Simulation summary

diffusion of the pair of substitutional P and a vacancy on Ni sites along the Σ5 (210)[001] symmetric tilt grain boundary in CsCl-type NiAl was studied in r2SCAN (remark: not checked against measurements; the defect's lowest form includes an antisite, and might come apart), where its segregation energy from the same defect in bulk NiAl (negative if bound) equals -1.73 eV. diffusion of the interstitial C along the coincidence interface of NiAl(110) with O-terminated α-quartz SiO2(0001) (matched at 15:8 surface cells, rotated by 30°, SiO2 strained by 2.9% and 0.8%) was studied in RPBE (remark: the same calculation in r2SCAN missed its lab check; an idealized interface; some host atoms leave their sites in the lowest form), where its segregation energy from the same defect in bulk NiAl (negative if bound) equals -2.32 eV.